Calculated properties

Calculations on Pca21-phase HfO2 in which Zr fills adjacent cation planes normal to b in turn, on 50% of the cation sites (stress-free, Hf16Zr16O64 cell, single domain, axis 1 the long one and 3 along the polarization as counted from fluorite) with r²SCAN (remark: not checked against measurements) yield a stiffness matrix element C44 of 91 GPa, a stiffness matrix element C55 of 89 GPa and a stiffness matrix element C66 of 129 GPa.

With detailed balance with unit sticking on RPBE//rev-vdW-DF2, we obtain for Cu(111) with adsorbed Al(CH3)2I (remark: the same calculation in rev-vdW-DF2 missed its lab check on binding energies) a desorption rate constant at 200 °C, log10(k/s⁻¹) of 12.5, a desorption rate constant at 300 °C, log10(k/s⁻¹) of 13.2 and a desorption rate constant at 400 °C, log10(k/s⁻¹) of 13.7.

With rev-vdW-DF2, we obtain for the reaction Ru(CH2CHCHCH2)(PhEt)(g) + 24 N2O(g) → Ru(s) + 12 CO2(g) + 8 H2(g) + 24 N2(g) (PhEt: ethylbenzene) (remark: this method missed its lab check, putting depositions too far uphill) an electronic reaction energy ΔEr of -54.13 eV, a free energy of reaction, ΔGr, at 200 °C and a partial pressure of 1 bar for each gas of -69.25 eV, a free energy of reaction, ΔGr, at 300 °C and a partial pressure of 1 bar for each gas of -71.89 eV and a free energy of reaction, ΔGr, at 400 °C and a partial pressure of 1 bar for each gas of -74.59 eV.

With RPBE, we obtain for the Mo monomer on Co(0001) with a quarter of the first-layer atoms replaced by Bi (remark: the added element's arrangement is assumed) a dTS(ad–Co), shortest, lowest-barrier hop of 2.13 Å, a saddle-point height over the outermost atom of the clean surface, lowest-energy hopping path of 0.44 Å, a Bader charge at the transition state for the most favourable hop of 0.31 e and an absolute Hirshfeld spin moment of the adatom at the saddle point of the easiest hop of 0.49 Bohr magnetons.

Calculations on Ti substituting for Hf (Ti_Hf) in ZrHfO4 (space group Pc) (polar orthorhombic phase, Hf and Zr in alternate (001) planes, charge -1, spin 1/2, about C1 symmetry, nucleus: O with 1 Ti at 2.03 Å and 2 Zr at 2.03 to 2.15 Å, 2.03 Å from the atom with the most spin) with DD-PBE0 on HSE06 geometries yield an isotropic ¹⁷O hyperfine constant A_iso of 3.08 MHz, a ¹⁷O dipolar hyperfine coupling T (A∥ = a_iso + 2T) of -0.66 MHz, a ¹⁷O nuclear quadrupole coupling e²Qq/h of 1.48 MHz and a N↑ − N↓ in the atom's Voronoi cell of -0.003 electrons.

Calculations on a regular Si-O bond near the interface of SiO2 on the polar faces of GaN (1.3 Å into the amorphous SiO2 from interface 1, the Ga face, (0001), of GaN against SiO2, total charge 0, reaction: among the atoms of Si-O + H2, a step that breaks Ga-O and H-H and forms Ga-H and O-H) with r²SCAN+rVV10 + transition-state theory with a kT/h prefactor (remark: one path at one site in one model; a more direct path may be much lower; not checked against measurements) yield a common logarithm of the forward rate coefficient in s⁻¹, with zero-point correction, at 125 °C of -21.2, a common logarithm of the forward rate coefficient in s⁻¹, with zero-point correction, at 400 °C of -7.1, a log10 kr (s⁻¹, ZPE-corrected, T = 125 °C) of -16.4 and a log10 kr (s⁻¹, ZPE-corrected, T = 400 °C) of -4.2.

Calculations on the reaction of adsorbed Ru(C2H5)Cl3 with adsorbed H to form adsorbed RuCl3 and adsorbed C2H6 on the Al-terminated (100) facet of RuAl with rev-vdW-DF2 yield a length of the breaking Ru-C bond in the transition state of 2.33 Å, a length of the forming C-H bond in the transition state of 1.36 Å, a magnitude of the imaginary vibrational wavenumber at the saddle point, slab kept rigid of 591 cm^-1, a transition-state net Bader charge of the adsorbate of -2.62 e and an E_ZPE(TS) − E_ZPE(IS) of 0.04 eV.

With HSE06 on r²SCAN geometries, we obtain for an O atom (bonded to 2 In and 1 Zn; 3.38 Å from the defect) at interstitial H (charge -1; as H on metal; nearest metals Zn at 1.7 Å, Zn at 1.8 Å, Zn at 3.5 Å, Ga at 3.6 Å and In at 3.7 Å) in InGaZnO4 in a low-density amorphous state at 5.24 g/cm³ (remark: such values missed their lab check; a learned potential made the glass; usually not the lowest form at this charge; includes a lasting rearrangement of the glass) an oxygen-17 quadrupolar coupling C_Q of 5.69 MHz.

With RPBE, we obtain for an isolated Co adatom on the bare TiC(100) surface (remark: the same calculation in r2SCAN+rVV10 missed its lab check on metal adatoms) an E_ads (vs. isolated atom, negative = bound) of -2.578 eV.

Calculations on an isolated Mn⁰–Y⁰ atom pair (lowest electronic state found) with scalar-relativistic r²SCAN yield a HOMO energy at 2 Å of -3.11 eV and a HOMO energy at 2.2 Å of -2.85 eV.

Calculations on a T-phase (P42/nmc) ZrO2 (112) film with 6 layers of metal ions and vacuum on both sides (indexed on a 3.6 × 3.6 × 5.2 Å cell, bare, held to its symmetry) with r²SCAN+rVV10 (remark: not checked against measurements; keeps its phase only while its symmetry is held) yield a surface stress component parallel to the 5.08 Å lattice vector (positive = tensile) of -2.08 N/m, a surface stress σs perpendicular to the 5.08 Å cell vector (negative if compressive) of 4.82 N/m and a magnitude of the surface shear stress along the 5.08 Å cell edge of 0.02 N/m.

Calculations on dissociative electron attachment to gas-phase MnF3 yielding F⁻ and MnF2 with PBE0-D3(BJ)//ωB97X-D3(BJ) (remark: not checked against measurements) yield a 0 K thermochemical limit for the reaction of -0.12 eV.

With rev-vdW-DF2, we obtain for V2P (space group Pnma) a closest P–P separation of 3.255 Å, a minimum P-V distance of 2.323 Å and a closest V–V separation of 2.520 Å.

Calculations on polar orthorhombic (Pca2_1) HfO2, Y on 6.25% of cation sites, compensating O vacancies on 1.56% of O sites, uncompensated O vacancies on 1.56% of O sites (stress-free, one quasi-random Hf30Y2O62 cell, uniform polarization reversal with oxygen crossing the cation planes, through Pbcm) with r²SCAN+rVV10 yield an average relative displacement of anions and cations on polarization reversal of 0.712 Å and an effective anion charge averaged over the switching path of -2.03 e.

With RPBE//r²SCAN+rVV10, we obtain for the reaction In(C2H5)* + 2 F* → In vacancy + InF2(C2H5)(g) at a top In atom (originally bonded to 3 O and 3 F) on F-terminated bixbyite In2O3(111) (3.4 F nm⁻²) (1.78 nm² cell) (remark: not checked against measurements; a state may be metastable) an etch product desorption energy of 2.14 eV.

Calculations on La6Ge3I5 (space group C2/m) (r2SCAN structure, axes b < c < a) with LAK + Boltzmann transport with a constant mean free path (remark: not checked against measurements; without dispersion, so weakly bound layers or chains may lie too far apart) yield an orbital contribution to the transverse MR ratio (3-axis avg., B·λ = 100 T·nm) of 2.9 %, an orbital contribution to the transverse MR ratio (3-axis avg., B·λ = 1000 T·nm) of 77 %, an ordinary (orbital) longitudinal magnetoresistance averaged over three axes at a field–mean-free-path product of 100 T nm of 1.1 % and an ordinary (orbital) longitudinal magnetoresistance averaged over three axes at a field–mean-free-path product of 1000 T nm of 13 %.

With harmonic transition-state theory on rev-vdW-DF2, we obtain for the elementary step C2H2* → 2CH* on the Mo(111) surface (remark: this method missed its lab check on barriers; the saddle has no imaginary mode on a rigid slab) a log10 of the forward rate coefficient in s⁻¹ at 200 °C of 3.1, a log10 of the forward rate coefficient in s⁻¹ at 300 °C of 5.0, a log10 of the forward rate coefficient in s⁻¹ at 400 °C of 6.3, a base-10 logarithm of the per-site reverse rate constant in s⁻¹ at 300 °C and unit coverages of 5.0 and a log10 of the reactive sticking probability at 300 °C of 0.0.

With r²SCAN+rVV10, we obtain for the reaction Si-H + NH3 → Si-NH2 + H2 of one molecule with one Si-H bond in Si40C44H60 model of a-SiC:H at 42 at% H (at one 1.49 Å bond picked for a low transition state, with the attacked Si bonded to 1 H and 3 C, and the leaving H to 1 Si) (remark: barely checked against measurements; the glass is a bond-switching model; probably about 0.2 eV too low, to judge by coupled cluster on molecules; the highest of 2 saddles) an energy of the transition state with respect to the separated reactants (free molecule and glass) of 1.03 eV and an Ea (from the molecule's lowest state next to the bond) of 1.40 eV.

With r²SCAN+rVV10, we obtain for antipolar Hf0.5Zr0.5O2, orthorhombic, SG 61 (Pbca) (clamped to the polar phase's (001) plane at +1% biaxial strain, in its own lowest orientation, one quasi-random Hf16Zr16O64 cell) an average Bader charge of Hf of 2.73 e, an average Bader charge of Zr of 2.69 e and an average Bader charge of O of -1.36 e.

With r²SCAN + defect scattering theory, we obtain for off-center La on Si's site in LaSi2 (space group I41/amd) (remark: not checked against measurements) a direction-averaged residual resistivity per atomic percent in the dilute limit of 31.9 μΩ cm per at.%, a residual resistivity increase per at.% of defects along [100], dilute limit of 30.9 μΩ cm per at.% and a Δρ0,c per at.% in the dilute limit of 33.9 μΩ cm per at.%.

With rev-vdW-DF2//r²SCAN+rVV10, we obtain for the reaction HF(g) → F(surface) + 1/2 H2(g) on F/Al(100) with 3.1 F atoms nm⁻² adsorbed on the originally clean surface (1.27 nm² cell) (remark: r2SCAN+rVV10 missed its lab check; a rebuilt layer, which a real surface needn't reach) a mean energy change of the reaction on going from zero to this coverage of -1.74 eV.

With detailed balance with unit sticking on r²SCAN+rVV10//rev-vdW-DF2, we obtain for adsorbed CH3NH2 on N/Ti-terminated TiN(100) (remark: the same calculation in rev-vdW-DF2 missed its lab check on binding energies) a desorption rate constant at 200 °C, log10(k/s⁻¹) of 5.7, a desorption rate constant at 300 °C, log10(k/s⁻¹) of 7.5 and a desorption rate constant at 400 °C, log10(k/s⁻¹) of 8.8.

With CCSD(T)//ωB97X-D3(BJ), we obtain for the gas-phase ion-pair formation e⁻ + CHClBr → CHCl⁺ + Br⁻ + e⁻ (remark: not checked against measurements) a 0 K thermochemical limit for the reaction of 8.78 eV.

Calculations on the reaction Ni(acac)* → Ni* + acac* on Ni/Si-terminated NiSi(111) (acac: acetylacetonate) with RPBE//rev-vdW-DF2 (remark: the barrier may be far too high, as the path may not begin at the reactant's lowest pose) yield an Ea from the adsorbed reactant of 0.61 eV.

Calculations on an O vacancy near the interface of HfO2/SiO2 on Si(001) (1.6 Å into the amorphous HfO2 from interface 2, the first interface of SiO2 with HfO2, at a site bonded to 3 Hf) with HISS (remark: one site in one model; one charge is only metastable; the glass itself may hold the carrier; the defect moves or rebonds away from this site; a lower structure may be missing; the same calculation in HSE06 missed its lab check) yield an ε(+2/+1) − E_VBM, Si of 1.79 eV and an ε(+2/0) − E_VBM, Si of 1.68 eV.

Calculations on a single interstitial Ga atom in a-Si2N2O (charge 0, mean over cells' lowest sites) with DD-PBE0 on r²SCAN geometries (remark: not checked against measurements; a learned potential made the glass; the guest binds to a flaw of the glass in some cells; an electronic state is unsure) yield a solution energy (atomic Ga reference) of -1.14 eV.

With r²SCAN-D4//ωB97X-D3(BJ), we obtain for the gas-phase dissociative ionization e⁻ + W(OMe)3 → W(OMe)2⁺ + OCH3 + 2 e⁻ (remark: not checked against measurements) a 0 K thermochemical limit for the reaction of 9.94 eV.

With r²SCAN, we obtain for interstitial H in amorphous In-Ga-Zn-O with an In:Ga:Zn atomic ratio of 3:1:1 (charge +1, as a hydroxyl whose O is bonded to In at 2.23 Å, In at 2.24 Å, Zn at 2.34 Å, with the next O 1.88 Å from H) (remark: a learned potential made the glass; this method's wavenumbers just missed their lab check) a harmonic O-H stretching frequency of 3550 cm^-1, a length of the O–H bond of 0.974 Å and a net atomic charge of H from Bader analysis of 0.57 e.

With r²SCAN + transition-state theory with r²SCAN vibrations, we obtain for a vacant Ti site (Va_Ti) in Ti5Si3 (space group P63/mcm) (remark: this method missed its lab check on diffusion in compounds; uses lower magnetic states in which it wasn't relaxed) a log₁₀ of the defect's own diffusivity parallel to c (cm²/s, not multiplied by defect concentration) at 300 °C of -16.4.

With rev-vdW-DF2, we obtain for AlMe2(OiPr) adsorbed on bare W(110) (coverage 0.88 per nm², intact) (remark: the same calculation in r2SCAN+rVV10 missed its lab check; counts from the monomer, though the vapour can be largely dimers; at best metastable, as a reacted form is lower in r2SCAN+rVV10) a ΔE_ads (negative means binding) of -2.60 eV.

With r²SCAN, we obtain for an O atom (bonded to 3 In and 1 Ga; to 2 In and 1 Ga without the defect; 3.92 Å from the defect) at an O vacancy (charge +2; the missing O was bonded to 2 In and 1 Ga; nearest metals In at 2.1 Å, In at 2.4 Å, Ga at 2.6 Å, Ga at 3.6 Å and In at 3.7 Å) in amorphous indium-gallium oxide (1:1 In:Ga) (remark: not checked against measurements; a learned potential made the glass; includes a lasting rearrangement of the glass; without the cell's charged background, about 0.2 eV higher per unit of positive charge; with the core hole its sign may differ) an initial-state O 1s core-level shift (CLS) from the mean O binding energy in the defect-free film of -0.35 eV and an initial-state oxygen 1s core-electron binding energy minus that of the same atom without the defect of -0.06 eV.

Calculations on a free-standing (011) slab of polar orthorhombic (Pca21) HfO2 with 8 cation layers (polar axis c, with 3 × (O replaced by NH) on each face per 37 Å² cell) with r²SCAN+rVV10 (remark: not checked against measurements; includes the effect of the field from its faces' net charge) yield a surface excess energy per unit area, averaged over the top and bottom surfaces and referenced to the crystal and free NH3 and H2O at 0 K of 3.402 J m⁻² and a ΔE vs. bulk m-phase (P21/c) and free NH3 and H2O at 0 K of 1030.4 meV per cation.